When a Si self-interstitial in 3C-silicon carbide (3C host, T_d-symmetric defect in charge state +4) is calculated with PBEsol at r²SCAN's lattice, the average Si–C bond length over 4 bonds to the defect Si is 1.831 Å.